Na2Ca2NF3 (space group R-3m); r2SCAN meta-GGA; net spin moment: 0.0 μB per atom